DFT results

PBE predicts that Cs2PbO3 in Cmc21 has a density of 6.09 g/cc, a formation energy with respect to competing phases of -52 meV/atom and a crystal binding energy relative to isolated atoms of 3.47 eV per atom.
r²SCAN predicts that LuSbO4 in I41md, #109 has a density of 7.78 g/cc, a formation energy with respect to competing phases of 94 meV/atom and a crystal binding energy relative to isolated atoms of 5.55 eV per atom.
PBE+U predicts that tapiolite-(Mn) (manganese(II) tantalate) has a net magnetic moment μ of 0.0 μ_B/atom.
PBE gives Ga3Ta5C in P63/mcm, #193 a net magnetic moment μ of 0.0 μ_B/atom.
r2SCAN+rVV10 gives ZnLuKSe3 in Cmcm, #63 a V/N of 26 Å³ per atom.
r²SCAN gives AlFeCo2 in I4/mmm, #139 a density of 7.34 g/cc, a formation energy with respect to competing phases of 19 meV/atom, a crystal binding energy relative to isolated atoms of 4.80 eV per atom and a density of states at the Fermi energy of 0.18 per eV per atom.
r2SCAN+rVV10 predicts that Tc3Nb3K2Te6 in P-6, #174 has a V/N of 27 Å³ per atom.
r²SCAN predicts that Al4ZnLiAs5 in I-4, #82 has a net magnetic moment μ of 0.0 μ_B/atom.